Calculations on the reaction O-SiMe2Cl* + H2O → O-SiMe2(OH)* + HCl (co-reactant's ligand exchange; following O-H* + SiMe2Cl2 → O-SiMe2Cl* + HCl; the grafted Si is bonded to one O of the surface) on α-cristobalite SiO2(101) with 4.9 single silanols per nm² (1.63 nm² cell) with transition-state theory on r²SCAN+rVV10 (remark: this method missed its lab check on barriers; a higher saddle may lie on the way) yield a base-10 logarithm of the forward reaction rate constant (s⁻¹) from the adsorbed complex at 300 °C of 2.0 and a base-10 logarithm of the forward reaction rate constant (s⁻¹) from the adsorbed complex at 400 °C of 3.3.